Relaxed structures from a DFT study of Pt at the coincidence interface of Cu(111) with two sheets of graphene

They can include metastable forms and reference structures, such as a clean host or a free molecule. Learned potentials proposed many of the starting structures, and made any amorphous part.

A periodic cell (C52Cu83Pt), relaxed in r2SCAN+rVV10 with the first 38 atoms held:
136
Lattice="7.5521 4.3602 0 -7.5521 4.3602 0 0 0 22.0995" pbc="T T T"
C -0.976 0.972 15.995
C 1.734 1.643 15.992
C 3.09 1.979 15.993
C -0.589 2.314 15.988
C 0.766 2.649 15.987
C -2.912 2.985 15.992
C -1.557 3.321 15.987
C 3.477 3.32 15.992
C -5.236 3.655 15.992
C 4.833 3.656 15.995
C -3.881 3.991 15.993
C 1.154 3.991 15.98
C 2.509 4.326 15.987
C -6.204 4.662 15.993
C -1.17 4.662 15.98
C 0.186 4.997 15.978
C 5.22 4.997 15.995
C -3.493 5.333 15.992
C -2.138 5.668 15.987
C 2.897 5.668 15.988
C 4.252 6.003 15.995
C 0.573 6.339 15.98
C 1.929 6.674 15.987
C -1.75 7.01 15.988
C -0.395 7.345 15.987
C -0.008 8.686 15.992
Cu -1.072 1.363 19.25
Cu 5.219 3.543 19.25
Cu 3.962 5.725 19.25
Cu 1.446 1.365 19.251
Cu -4.851 3.544 19.251
Cu -2.331 3.541 19.253
Cu 0.188 3.544 19.256
Cu 2.705 3.545 19.253
Cu -3.59 5.722 19.251
Cu -1.074 5.722 19.256
Cu 1.443 5.726 19.256
Cu 0.183 7.905 19.253
Cu -2.33 2.094 1.234
Cu 0.189 2.093 1.23
Cu 2.708 2.093 1.23
Cu -6.104 4.274 1.227
Cu -3.587 4.273 1.23
Cu -1.069 4.273 1.237
Cu 1.449 4.271 1.235
Cu 3.966 4.273 1.235
Cu 6.483 4.275 1.229
Cu -2.325 6.454 1.234
Cu 0.19 6.452 1.231
Cu 2.706 6.452 1.23
Cu -1.074 1.368 3.282
Cu 1.448 1.367 3.278
Cu -4.845 3.545 3.278
Cu -2.331 3.548 3.288
Cu 0.188 3.542 3.289
Cu 2.708 3.542 3.288
Cu 5.227 3.549 3.287
Cu -3.581 5.729 3.282
Cu -1.065 5.727 3.288
Cu 1.447 5.721 3.284
Cu 3.961 5.727 3.288
Cu 0.188 7.906 3.278
Cu 0.171 0.651 5.314
Cu -3.586 2.82 5.343
Cu -1.075 2.824 5.342
Cu 1.449 2.821 5.344
Cu 3.973 2.823 5.341
Cu -4.826 5.011 5.313
Cu -2.321 5.003 5.342
Cu 0.19 4.993 5.343
Cu 2.707 4.993 5.342
Cu 5.218 5.003 5.34
Cu -1.07 7.179 5.343
Cu 1.448 7.158 5.315
Cu -2.325 2.095 7.396
Cu 0.174 2.132 7.402
Cu 2.732 2.133 7.402
Pt -6.1 4.277 7.42
Cu -3.54 4.274 7.402
Cu -1.065 4.275 7.4
Cu 1.452 4.275 7.399
Cu 3.969 4.275 7.397
Cu 6.444 4.275 7.399
Cu 0.172 6.419 7.403
Cu 2.731 6.42 7.402
Cu -2.323 6.454 7.398
Cu -1.071 1.371 9.439
Cu -2.318 3.541 9.445
Cu 5.219 3.541 9.442
Cu 0.192 3.559 9.448
Cu 2.71 3.558 9.446
Cu -3.579 5.729 9.445
Cu -1.076 5.722 9.448
Cu 1.45 5.723 9.446
Cu 3.977 5.721 9.442
Cu 1.452 1.411 9.491
Cu -4.809 3.527 9.491
Cu 0.157 7.89 9.489
C 0.371 1.335 12.698
C 1.726 1.671 12.691
C -1.952 2.006 12.711
C -0.597 2.341 12.704
C -4.276 2.677 12.701
C -2.92 3.012 12.706
C 2.114 3.012 12.697
C 3.469 3.348 12.704
C -5.244 3.683 12.691
C -0.21 3.683 12.697
C 1.146 4.018 12.697
C 6.18 4.018 12.711
C -2.533 4.353 12.699
C 7.535 4.353 12.7
C -1.178 4.689 12.698
C 3.857 4.689 12.711
C -4.857 5.024 12.69
C 5.212 5.024 12.715
C -3.502 5.36 12.695
C 1.533 5.36 12.697
C 2.889 5.696 12.705
C -0.791 6.031 12.698
C 0.564 6.366 12.696
C -3.115 6.702 12.702
C -1.76 7.037 12.706
C 0.952 7.707 12.693
Cu 0.185 0.638 21.282
Cu -3.592 2.816 21.283
Cu -1.075 2.817 21.286
Cu 1.445 2.817 21.285
Cu 3.963 2.817 21.285
Cu -4.85 4.997 21.282
Cu -2.332 4.997 21.286
Cu 0.185 4.996 21.288
Cu 2.703 4.996 21.285
Cu 5.219 4.997 21.283
Cu -1.074 7.177 21.284
Cu 1.443 7.178 21.284

A periodic cell (C52Cu83Pt), relaxed in r2SCAN+rVV10 with the first 38 atoms held:
136
Lattice="7.5521 4.3602 0 -7.5521 4.3602 0 0 0 22.0995" pbc="T T T"
C -0.976 0.972 15.995
C 1.734 1.643 15.992
C 3.09 1.979 15.993
C -0.589 2.314 15.988
C 0.766 2.649 15.987
C -2.912 2.985 15.992
C -1.557 3.321 15.987
C 3.477 3.32 15.992
C -5.236 3.655 15.992
C 4.833 3.656 15.995
C -3.881 3.991 15.993
C 1.154 3.991 15.98
C 2.509 4.326 15.987
C -6.204 4.662 15.993
C -1.17 4.662 15.98
C 0.186 4.997 15.978
C 5.22 4.997 15.995
C -3.493 5.333 15.992
C -2.138 5.668 15.987
C 2.897 5.668 15.988
C 4.252 6.003 15.995
C 0.573 6.339 15.98
C 1.929 6.674 15.987
C -1.75 7.01 15.988
C -0.395 7.345 15.987
C -0.008 8.686 15.992
Cu -1.072 1.363 19.25
Cu 5.219 3.543 19.25
Cu 3.962 5.725 19.25
Cu 1.446 1.365 19.251
Cu -4.851 3.544 19.251
Cu -2.331 3.541 19.253
Cu 0.188 3.544 19.256
Cu 2.705 3.545 19.253
Cu -3.59 5.722 19.251
Cu -1.074 5.722 19.256
Cu 1.443 5.726 19.256
Cu 0.183 7.905 19.253
Cu -2.329 2.092 1.229
Cu 0.189 2.091 1.236
Cu 2.707 2.089 1.234
Cu -6.106 4.272 1.23
Cu -3.587 4.271 1.23
Cu -1.068 4.273 1.234
Cu 1.449 4.271 1.231
Cu 3.964 4.271 1.229
Cu 6.48 4.273 1.234
Cu -2.329 6.451 1.236
Cu 0.188 6.453 1.231
Cu 2.706 6.452 1.227
Cu -1.074 1.367 3.288
Cu 1.445 1.36 3.288
Cu -4.848 3.545 3.278
Cu -2.325 3.547 3.282
Cu 0.192 3.545 3.288
Cu 2.705 3.539 3.283
Cu 5.218 3.544 3.288
Cu -3.587 5.72 3.288
Cu -1.068 5.727 3.288
Cu 1.445 5.724 3.279
Cu 3.965 5.723 3.277
Cu 0.183 7.907 3.283
Cu 0.182 0.641 5.341
Cu -3.57 2.828 5.313
Cu -1.064 2.82 5.341
Cu 1.447 2.81 5.342
Cu 3.965 2.809 5.341
Cu -4.846 4.998 5.343
Cu -2.323 5 5.342
Cu 0.187 4.996 5.344
Cu 2.705 4.975 5.314
Cu 5.224 4.997 5.342
Cu -1.077 7.18 5.342
Cu 1.427 7.188 5.314
Cu -2.284 2.091 7.399
Cu 0.192 2.092 7.398
Cu 2.709 2.091 7.398
Cu 1.428 4.235 7.403
Cu 3.988 4.236 7.4
Cu -6.122 4.309 7.402
Cu -3.565 4.309 7.402
Cu -1.067 4.272 7.399
Cu 6.485 4.272 7.395
Cu -2.326 6.451 7.399
Cu 0.148 6.451 7.403
Pt 2.708 6.452 7.42
Cu -1.06 1.359 9.441
Cu 1.45 1.376 9.447
Cu -2.326 3.545 9.442
Cu 0.179 3.538 9.447
Cu 2.709 3.538 9.443
Cu 5.237 3.538 9.442
Cu -3.586 5.734 9.447
Cu -1.078 5.718 9.447
Cu 0.187 7.908 9.443
Cu -4.846 3.585 9.491
Cu 1.413 5.702 9.491
Cu 4.002 5.7 9.484
C 0.372 1.343 12.698
C 1.727 1.679 12.691
C -1.952 2.014 12.708
C -0.596 2.349 12.702
C -4.275 2.685 12.691
C -2.919 3.021 12.698
C 2.115 3.02 12.693
C 3.47 3.356 12.699
C -5.244 3.691 12.685
C -0.209 3.691 12.693
C 1.146 4.026 12.69
C 6.181 4.026 12.707
C -2.533 4.362 12.694
C 7.536 4.362 12.699
C -1.177 4.697 12.692
C 3.857 4.698 12.704
C -4.857 5.033 12.69
C 5.213 5.033 12.712
C -3.501 5.368 12.692
C 1.533 5.368 12.684
C 2.889 5.704 12.693
C -0.791 6.039 12.691
C 0.565 6.374 12.686
C -3.114 6.71 12.698
C -1.759 7.045 12.7
C 0.952 7.716 12.688
Cu 0.184 0.638 21.284
Cu -3.592 2.816 21.282
Cu -1.073 2.816 21.285
Cu 1.444 2.815 21.286
Cu 3.961 2.814 21.285
Cu -4.85 4.996 21.284
Cu -2.332 4.996 21.286
Cu 0.185 4.996 21.287
Cu 2.702 4.996 21.283
Cu 5.219 4.996 21.282
Cu -1.076 7.177 21.286
Cu 1.442 7.177 21.283

A slab (C52Cu83Pt), relaxed in r2SCAN+rVV10 with the first 38 atoms held:
136
Lattice="7.5521 4.3602 0 -7.5521 4.3602 0 0 0 31.86" pbc="T T F"
C -0.976 0.972 9.832
C 1.734 1.643 9.83
C 3.09 1.979 9.83
C -0.589 2.314 9.825
C 0.766 2.649 9.824
C -2.912 2.985 9.829
C -1.557 3.321 9.824
C 3.477 3.32 9.829
C -5.236 3.655 9.83
C 4.833 3.656 9.832
C -3.881 3.991 9.83
C 1.154 3.991 9.818
C 2.509 4.326 9.824
C -6.204 4.662 9.83
C -1.17 4.662 9.818
C 0.186 4.997 9.815
C 5.22 4.997 9.832
C -3.493 5.333 9.83
C -2.138 5.668 9.824
C 2.897 5.668 9.825
C 4.252 6.003 9.832
C 0.573 6.339 9.818
C 1.929 6.674 9.824
C -1.75 7.01 9.825
C -0.395 7.345 9.824
C -0.008 8.686 9.829
Cu -1.072 1.363 13.087
Cu 1.446 1.365 13.088
Cu -4.851 3.544 13.088
Cu -2.331 3.541 13.09
Cu 0.188 3.544 13.093
Cu 2.705 3.545 13.09
Cu 5.219 3.543 13.087
Cu -3.59 5.722 13.088
Cu -1.074 5.722 13.093
Cu 1.443 5.726 13.093
Cu 3.962 5.725 13.087
Cu 0.183 7.905 13.09
C 0.222 1.293 6.48
C 1.578 1.629 6.48
C -2.101 1.964 6.48
C -0.746 2.299 6.48
C -4.425 2.635 6.48
C -3.07 2.97 6.48
C 1.965 2.97 6.479
C 3.321 3.306 6.48
C -5.393 3.641 6.48
C -0.359 3.641 6.479
C 0.997 3.976 6.478
C 6.032 3.976 6.48
C -2.682 4.312 6.48
C 7.387 4.312 6.48
C -1.327 4.647 6.479
C 3.708 4.647 6.48
C -5.006 4.983 6.48
C 5.064 4.982 6.481
C -3.651 5.318 6.48
C 1.384 5.318 6.478
C 2.74 5.653 6.479
C -0.94 5.989 6.478
C 0.416 6.324 6.478
C -3.263 6.66 6.48
C -1.908 6.995 6.48
C 0.803 7.666 6.479
Cu 0.184 0.638 15.125
Cu -3.593 2.816 15.125
Cu -1.074 2.816 15.126
Cu 1.444 2.816 15.126
Cu 3.961 2.816 15.125
Cu -4.851 4.996 15.125
Cu -2.333 4.995 15.126
Cu 0.184 4.997 15.128
Cu 2.702 4.997 15.126
Cu 5.219 4.997 15.123
Cu -1.075 7.177 15.126
Cu 1.442 7.178 15.127
Cu -2.328 2.093 17.175
Cu 0.19 2.093 17.177
Cu 2.707 2.091 17.177
Cu -6.105 4.274 17.177
Cu -3.587 4.272 17.177
Cu -1.069 4.273 17.178
Cu 1.448 4.272 17.178
Cu 3.965 4.272 17.175
Cu 6.482 4.273 17.176
Cu -2.328 6.451 17.177
Cu 0.188 6.453 17.178
Cu 2.705 6.453 17.176
Cu -1.07 1.365 19.231
Cu 1.447 1.365 19.236
Cu -4.848 3.546 19.231
Cu -2.329 3.546 19.231
Cu 0.188 3.545 19.235
Cu 2.705 3.544 19.232
Cu 5.223 3.544 19.231
Cu -3.588 5.725 19.235
Cu -1.071 5.725 19.236
Cu 1.445 5.726 19.232
Cu 3.964 5.725 19.229
Cu 0.187 7.906 19.235
Cu 0.189 0.64 21.294
Cu -3.587 2.821 21.284
Cu -1.069 2.82 21.291
Cu 1.449 2.82 21.293
Cu 3.966 2.819 21.291
Cu -4.845 4.999 21.293
Cu -2.328 4.998 21.294
Cu 0.19 5 21.293
Cu 2.705 4.998 21.284
Cu 5.225 4.999 21.284
Cu -1.069 7.18 21.293
Cu 1.448 7.18 21.291
Cu -2.311 2.102 23.324
Cu 0.193 2.093 23.346
Cu 2.708 2.094 23.345
Cu -6.101 4.275 23.345
Cu -3.584 4.275 23.345
Cu -1.067 4.275 23.346
Cu 1.449 4.273 23.346
Cu 3.968 4.258 23.325
Cu 6.486 4.274 23.345
Cu -2.325 6.454 23.345
Cu 0.191 6.453 23.345
Cu 2.695 6.462 23.325
Cu -1.038 1.37 25.407
Cu 1.448 1.365 25.38
Cu 0.193 3.548 25.382
Cu 2.693 3.517 25.407
Cu 5.237 3.517 25.407
Cu -4.864 3.572 25.407
Cu -2.309 3.571 25.407
Cu -3.587 5.721 25.382
Cu -1.07 5.726 25.38
Cu 1.416 5.729 25.407
Pt 3.965 5.726 25.431
Cu 0.184 7.908 25.383

A slab (C52Cu83Pt), relaxed in r2SCAN+rVV10 with the first 38 atoms held:
136
Lattice="7.5521 4.3602 0 -7.5521 4.3602 0 0 0 31.86" pbc="T T F"
C -0.976 0.972 9.832
C 1.734 1.643 9.83
C 3.09 1.979 9.83
C -0.589 2.314 9.825
C 0.766 2.649 9.824
C -2.912 2.985 9.829
C -1.557 3.321 9.824
C 3.477 3.32 9.829
C -5.236 3.655 9.83
C 4.833 3.656 9.832
C -3.881 3.991 9.83
C 1.154 3.991 9.818
C 2.509 4.326 9.824
C -6.204 4.662 9.83
C -1.17 4.662 9.818
C 0.186 4.997 9.815
C 5.22 4.997 9.832
C -3.493 5.333 9.83
C -2.138 5.668 9.824
C 2.897 5.668 9.825
C 4.252 6.003 9.832
C 0.573 6.339 9.818
C 1.929 6.674 9.824
C -1.75 7.01 9.825
C -0.395 7.345 9.824
C -0.008 8.686 9.829
Cu -1.072 1.363 13.087
Cu 1.446 1.365 13.088
Cu -4.851 3.544 13.088
Cu -2.331 3.541 13.09
Cu 0.188 3.544 13.093
Cu 2.705 3.545 13.09
Cu 5.219 3.543 13.087
Cu -3.59 5.722 13.088
Cu -1.074 5.722 13.093
Cu 1.443 5.726 13.093
Cu 3.962 5.725 13.087
Cu 0.183 7.905 13.09
C -0.021 0.011 6.466
C 0.367 1.353 6.466
C 1.722 1.688 6.466
C -1.957 2.024 6.466
C -0.602 2.359 6.465
C -4.281 2.694 6.466
C -2.925 3.03 6.466
C 2.109 3.03 6.465
C 3.465 3.365 6.466
C -5.249 3.701 6.466
C -0.214 3.701 6.464
C 1.141 4.036 6.464
C 6.176 4.036 6.466
C -2.538 4.371 6.465
C -1.182 4.707 6.464
C 3.852 4.707 6.466
C -4.862 5.042 6.466
C 5.208 5.042 6.467
C -3.506 5.378 6.466
C 1.529 5.378 6.464
C 2.884 5.713 6.465
C -0.795 6.048 6.464
C 0.56 6.384 6.464
C -3.119 6.719 6.466
C -1.763 7.055 6.465
C 0.948 7.725 6.465
Cu 0.183 0.638 15.126
Cu -3.592 2.816 15.123
Cu -1.073 2.817 15.127
Cu 1.444 2.815 15.128
Cu 3.961 2.814 15.126
Cu -4.85 4.997 15.125
Cu -2.333 4.996 15.128
Cu 0.184 4.997 15.128
Cu 2.702 4.996 15.124
Cu 5.219 4.996 15.123
Cu -1.076 7.177 15.127
Cu 1.442 7.178 15.125
Cu -2.329 2.093 17.174
Cu 0.189 2.092 17.182
Cu 2.706 2.09 17.18
Cu -6.106 4.272 17.174
Cu -3.587 4.272 17.175
Cu -1.068 4.274 17.18
Cu 1.449 4.271 17.176
Cu 3.964 4.271 17.174
Cu 6.48 4.274 17.179
Cu -2.329 6.452 17.182
Cu 0.188 6.454 17.176
Cu 2.706 6.452 17.172
Cu -1.073 1.368 19.237
Cu 1.446 1.361 19.238
Cu -4.847 3.547 19.227
Cu -2.323 3.548 19.231
Cu 0.193 3.546 19.237
Cu 2.705 3.54 19.232
Cu 5.219 3.546 19.237
Cu -3.587 5.721 19.238
Cu -1.067 5.729 19.237
Cu 1.446 5.725 19.227
Cu 3.965 5.725 19.226
Cu 0.183 7.908 19.232
Cu 0.183 0.643 21.296
Cu -3.567 2.83 21.265
Cu -1.062 2.823 21.295
Cu 1.448 2.812 21.296
Cu 3.966 2.812 21.296
Cu -4.845 5 21.297
Cu -2.321 5.004 21.295
Cu 0.189 4.999 21.297
Cu 2.707 4.977 21.266
Cu 5.225 4.999 21.297
Cu -1.076 7.183 21.296
Cu 1.429 7.19 21.266
Cu -2.282 2.094 23.359
Cu 0.193 2.094 23.359
Cu 2.71 2.094 23.357
Cu 1.43 4.237 23.36
Cu 3.99 4.239 23.36
Cu -6.122 4.311 23.36
Cu -3.562 4.312 23.359
Cu -1.065 4.275 23.357
Cu 6.485 4.275 23.357
Cu -2.325 6.455 23.359
Cu 0.15 6.455 23.36
Pt 2.71 6.455 23.374
Cu -1.059 1.36 25.411
Cu 1.45 1.377 25.412
Cu -2.323 3.549 25.407
Cu 0.181 3.541 25.411
Cu 2.708 3.542 25.409
Cu 5.235 3.543 25.412
Cu -4.844 3.587 25.45
Cu -3.587 5.737 25.411
Cu -1.078 5.721 25.411
Cu 1.414 5.707 25.449
Cu 4.002 5.707 25.45
Cu 0.187 7.909 25.408

A slab (C52Cu84Pt), relaxed in r2SCAN+rVV10 with the first 38 atoms held:
137
Lattice="7.5521 4.3602 0 -7.5521 4.3602 0 0 0 31.86" pbc="T T F"
C -0.976 0.972 9.832
C 1.734 1.643 9.83
C 3.09 1.979 9.83
C -0.589 2.314 9.825
C 0.766 2.649 9.824
C -2.912 2.985 9.829
C -1.557 3.321 9.824
C 3.477 3.32 9.829
C -5.236 3.655 9.83
C 4.833 3.656 9.832
C -3.881 3.991 9.83
C 1.154 3.991 9.818
C 2.509 4.326 9.824
C -6.204 4.662 9.83
C -1.17 4.662 9.818
C 0.186 4.997 9.815
C 5.22 4.997 9.832
C -3.493 5.333 9.83
C -2.138 5.668 9.824
C 2.897 5.668 9.825
C 4.252 6.003 9.832
C 0.573 6.339 9.818
C 1.929 6.674 9.824
C -1.75 7.01 9.825
C -0.395 7.345 9.824
C -0.008 8.686 9.829
Cu -1.072 1.363 13.087
Cu 1.446 1.365 13.088
Cu -4.851 3.544 13.088
Cu -2.331 3.541 13.09
Cu 0.188 3.544 13.093
Cu 2.705 3.545 13.09
Cu 5.219 3.543 13.087
Cu -3.59 5.722 13.088
Cu -1.074 5.722 13.093
Cu 1.443 5.726 13.093
Cu 3.962 5.725 13.087
Cu 0.183 7.905 13.09
Pt -0.21 6.151 4.249
C -0.9 5.983 6.201
C 0.492 6.328 6.2
C -1.279 4.626 6.387
C 1.457 5.305 6.389
C -1.865 7.007 6.388
C 0.871 7.684 6.388
C 0.282 1.292 6.545
C 1.636 1.629 6.541
C -2.044 1.961 6.542
C -0.689 2.298 6.545
C -4.367 2.633 6.484
C -3.016 2.964 6.516
C 2.022 2.971 6.537
C 3.376 3.307 6.525
C -5.333 3.644 6.469
C -0.305 3.637 6.479
C 1.057 3.976 6.478
C 6.088 3.975 6.479
C -2.627 4.306 6.469
C 7.45 4.313 6.479
C 3.768 4.644 6.525
C -4.944 4.987 6.516
C 5.122 4.979 6.538
C -3.593 5.318 6.484
C 2.8 5.649 6.477
C -3.208 6.662 6.477
Cu 0.185 0.638 15.125
Cu -3.592 2.817 15.125
Cu -1.074 2.816 15.126
Cu 1.445 2.817 15.127
Cu 3.962 2.816 15.126
Cu -4.85 4.997 15.126
Cu -2.333 4.996 15.127
Cu 0.185 4.997 15.129
Cu 2.703 4.997 15.126
Cu 5.22 4.997 15.124
Cu -1.074 7.177 15.127
Cu 1.443 7.178 15.127
Cu -2.328 2.093 17.176
Cu 0.19 2.093 17.177
Cu 2.708 2.093 17.177
Cu -6.104 4.274 17.177
Cu -3.587 4.273 17.177
Cu -1.069 4.273 17.178
Cu 1.449 4.273 17.177
Cu 3.966 4.273 17.176
Cu 6.483 4.274 17.176
Cu -2.327 6.453 17.177
Cu 0.19 6.454 17.178
Cu 2.707 6.453 17.177
Cu -1.07 1.366 19.233
Cu 1.448 1.366 19.234
Cu -4.846 3.546 19.234
Cu -2.328 3.546 19.234
Cu 0.189 3.546 19.234
Cu 2.707 3.546 19.234
Cu 5.224 3.546 19.233
Cu -3.587 5.726 19.234
Cu -1.07 5.726 19.234
Cu 1.448 5.726 19.234
Cu 3.965 5.726 19.233
Cu 0.189 7.907 19.234
Cu 0.189 0.639 21.291
Cu -3.587 2.819 21.291
Cu -1.07 2.82 21.291
Cu 1.448 2.819 21.291
Cu 3.965 2.819 21.291
Cu -4.846 5 21.291
Cu -2.328 5 21.291
Cu 0.189 5 21.291
Cu 2.706 5 21.291
Cu 5.224 5 21.291
Cu -1.07 7.18 21.291
Cu 1.448 7.18 21.291
Cu -2.323 2.096 23.343
Cu 0.194 2.096 23.343
Cu 2.711 2.096 23.343
Cu -6.1 4.276 23.343
Cu -3.582 4.276 23.343
Cu -1.065 4.276 23.343
Cu 1.453 4.276 23.343
Cu 3.97 4.276 23.342
Cu 6.487 4.276 23.343
Cu -2.323 6.456 23.343
Cu 0.194 6.456 23.343
Cu 2.711 6.456 23.343
Cu -1.066 1.368 25.381
Cu 1.452 1.368 25.381
Cu -4.842 3.549 25.381
Cu -2.324 3.548 25.381
Cu 0.193 3.548 25.381
Cu 2.71 3.549 25.381
Cu 5.228 3.549 25.381
Cu -3.583 5.729 25.381
Cu -1.066 5.729 25.381
Cu 1.452 5.729 25.381
Cu 3.969 5.729 25.381
Cu 0.193 7.909 25.381

A slab (C52Cu84Pt), relaxed in r2SCAN+rVV10 with the first 38 atoms held:
137
Lattice="7.5521 4.3602 0 -7.5521 4.3602 0 0 0 31.86" pbc="T T F"
C -0.976 0.972 9.832
C 1.734 1.643 9.83
C 3.09 1.979 9.83
C -0.589 2.314 9.825
C 0.766 2.649 9.824
C -2.912 2.985 9.829
C -1.557 3.321 9.824
C 3.477 3.32 9.829
C -5.236 3.655 9.83
C 4.833 3.656 9.832
C -3.881 3.991 9.83
C 1.154 3.991 9.818
C 2.509 4.326 9.824
C -6.204 4.662 9.83
C -1.17 4.662 9.818
C 0.186 4.997 9.815
C 5.22 4.997 9.832
C -3.493 5.333 9.83
C -2.138 5.668 9.824
C 2.897 5.668 9.825
C 4.252 6.003 9.832
C 0.573 6.339 9.818
C 1.929 6.674 9.824
C -1.75 7.01 9.825
C -0.395 7.345 9.824
C -0.008 8.686 9.829
Cu -1.072 1.363 13.087
Cu 1.446 1.365 13.088
Cu -4.851 3.544 13.088
Cu -2.331 3.541 13.09
Cu 0.188 3.544 13.093
Cu 2.705 3.545 13.09
Cu 5.219 3.543 13.087
Cu -3.59 5.722 13.088
Cu -1.074 5.722 13.093
Cu 1.443 5.726 13.093
Cu 3.962 5.725 13.087
Cu 0.183 7.905 13.09
Pt -0.153 6.241 4.245
C -0.84 6.074 6.197
C 0.553 6.42 6.197
C -1.218 4.718 6.384
C 1.518 5.396 6.385
C -1.805 7.098 6.387
C 0.931 7.775 6.385
C -0.042 0.044 6.478
C 0.342 1.384 6.543
C 1.697 1.721 6.539
C -1.983 2.053 6.54
C -0.629 2.39 6.543
C -4.307 2.725 6.481
C -2.955 3.056 6.514
C 2.082 3.063 6.535
C 3.437 3.398 6.523
C -5.272 3.736 6.466
C -0.244 3.729 6.476
C 1.117 4.068 6.475
C 6.148 4.066 6.477
C -2.566 4.398 6.466
C 3.829 4.736 6.523
C -4.884 5.078 6.514
C 5.183 5.071 6.537
C -3.532 5.41 6.482
C 2.86 5.741 6.474
C -3.147 6.754 6.476
Cu 0.185 0.637 15.125
Cu -3.592 2.817 15.125
Cu -1.074 2.816 15.126
Cu 1.445 2.817 15.127
Cu 3.962 2.816 15.126
Cu -4.85 4.997 15.126
Cu -2.333 4.996 15.127
Cu 0.185 4.997 15.129
Cu 2.703 4.997 15.126
Cu 5.22 4.997 15.124
Cu -1.074 7.177 15.127
Cu 1.443 7.178 15.127
Cu -2.328 2.093 17.176
Cu 0.19 2.093 17.177
Cu 2.708 2.093 17.177
Cu -6.104 4.274 17.177
Cu -3.587 4.273 17.177
Cu -1.069 4.273 17.178
Cu 1.449 4.273 17.178
Cu 3.966 4.273 17.176
Cu 6.483 4.274 17.176
Cu -2.327 6.453 17.177
Cu 0.19 6.453 17.178
Cu 2.707 6.453 17.177
Cu -1.07 1.366 19.234
Cu 1.448 1.366 19.234
Cu -4.846 3.546 19.234
Cu -2.328 3.546 19.234
Cu 0.189 3.546 19.234
Cu 2.707 3.546 19.234
Cu 5.224 3.546 19.233
Cu -3.587 5.726 19.234
Cu -1.07 5.726 19.234
Cu 1.448 5.726 19.234
Cu 3.965 5.726 19.233
Cu 0.189 7.906 19.234
Cu 0.189 0.639 21.291
Cu -3.587 2.819 21.291
Cu -1.07 2.819 21.291
Cu 1.448 2.819 21.291
Cu 3.965 2.819 21.291
Cu -4.846 4.999 21.291
Cu -2.328 4.999 21.291
Cu 0.189 4.999 21.291
Cu 2.706 4.999 21.291
Cu 5.224 4.999 21.291
Cu -1.07 7.179 21.291
Cu 1.448 7.179 21.291
Cu -2.324 2.095 23.343
Cu 0.194 2.095 23.343
Cu 2.711 2.095 23.343
Cu -6.1 4.275 23.343
Cu -3.582 4.275 23.343
Cu -1.065 4.275 23.343
Cu 1.453 4.275 23.343
Cu 3.97 4.275 23.343
Cu 6.487 4.275 23.343
Cu -2.324 6.456 23.343
Cu 0.194 6.455 23.343
Cu 2.711 6.455 23.343
Cu -1.066 1.368 25.381
Cu 1.452 1.368 25.381
Cu -4.842 3.548 25.381
Cu -2.325 3.548 25.381
Cu 0.193 3.548 25.381
Cu 2.71 3.548 25.381
Cu 5.228 3.548 25.381
Cu -3.583 5.728 25.381
Cu -1.066 5.728 25.381
Cu 1.452 5.728 25.381
Cu 3.969 5.728 25.381
Cu 0.193 7.908 25.381
